Simulation summary

bixbyite indium(III) oxide [Ia-3, cubic], molybdenum dopant on an indium site adjacent to a magnesium dopant on an indium site (Mo_{In}–Mg_{In}), charge +1, spin 1/2, on the In site with 6 O at a mean 2.18 Å and the In site with 6 O at a mean 2.19 Å, about C1 symmetry, nucleus: In with 6 O at 2.11 to 2.43 Å, 3.41 Å from the atom with the most spin | hybrid DFT (HSE06) | NQCC of ¹¹⁵In 122 MHz | nuclear quadrupole coupling asymmetry η 0.43 | spin-up minus spin-down electron count in the atom's Voronoi cell 0.002 electrons | net s-electron spin within the atom's projector augmented-wave sphere 0.001 electrons